First-principles data

Cu2 S2 Si1 Te2 Zn1 (space group #5) by phonons at Γ and the response to a field (r2SCAN+rVV10) => low-frequency dielectric constant used as input to AMSET 11.0, effective polar-mode energy E_po 30 meV
KCu3As2 (space group C2/m) by r2SCAN+rVV10 => E_form -0.2 eV/atom
Ra2IrO5 (space group Pnma), (101) surface by r²SCAN => specific surface energy 0.5 J/m²
Co3 Fe1 Li4 O16 P4 (space group #6) by Boltzmann equation in r2SCAN+U => wave-like tunneling fraction of the lattice thermal conductivity at room temperature from the Boltzmann transport equation with r2SCAN+U 17.95 %, average phonon linewidth-to-frequency ratio at room temperature from the Boltzmann transport equation with r2SCAN+U 4.29 %
Ga1 Mo1 O2 (space group #13) by r2SCAN, for the best-conducting or the mean polarisation (remark: above a zero of ε1 at 0.49 eV that is too damped to count) => lowest plasmon energy for the most conductive or the average polarisation 12.79 eV
In1 La2 Te1 (space group #63), temperature: 300, mass of: La, mass: 40.0 by Boltzmann equation in the hybrid HSE06, with La's mass set to 40 (remark: without scattering by electrons; metallic, and in good metals electrons carry most of the heat; the lattice part leaves out scattering by electrons, so may be too high) => b-axis lattice thermal conductivity κ_lat at room temperature with mass substitution on one element (HSE06, phonon BTE) 4.67 W/(m K), κ_ph parallel to c at room temperature from the Peierls–Boltzmann equation at the HSE06 level, with one element assigned a different mass 12.65 W/(m K)
K4Hf5O12 (space group P-3m1) by HSE06, on the structure from r2SCAN => ε_∞ (HSE06) 3.49
YAlSe3 (space group Pm) by TASK => calculated energy difference ΔE_g between the smallest direct and fundamental band gaps in TASK 0.05 eV
cubic SrSnO3 (space group Pm-3m) by a fit to the RPA's screening (on r2SCAN's bands) => screening wave vector 1.44 Å⁻¹
Tc1 Zn3 Zr4 (space group #229) by r²SCAN => rms group velocity of electrons at the Fermi energy 3.49 10⁵ m/s, unscreened plasma frequency along a 3.27 eV, b-axis plasma frequency 3.27 eV, Drude plasma frequency for E ∥ c 3.27 eV
Be1 O2 Zn1 (space group #33) by the Bethe-Salpeter equation for an X-ray absorption spectrum (on r2SCAN's bands) (remark: at one of O's 2 sites) => BSE absorption cross-section at the first O K-edge peak 1.19 Mb
Ba1 Sn2 Zn2 (space group #129) by r²SCAN => middle principal plasma frequency normalised by the highest 1, solar absorptivity of a planar surface 42 %, T_vis (daylight, 10 nm thick film) 18 %, Q_LSP (−ε′/ε″) at 800 nm 0.00, reflectance (800 nm) 49 %, absolute reflectance anisotropy between polarizations at 800 nm 10 points